Calculated properties

We ran PBEsol on the aluminum arsenide AlAs [F-43m, cubic] (in uniaxial strain normal to (100), lateral lattice held) and found that its σ_true at 1.2% tensile strain is 1.29 GPa, its σ_true at 3% tensile strain is 3.17 GPa, its σ_true at 6% tensile strain is 6.15 GPa, its σ_true at 9% tensile strain is 8.94 GPa, its σ_true at 12% tensile strain is 11.5 GPa and its σ_true at 15% tensile strain is 13.9 GPa.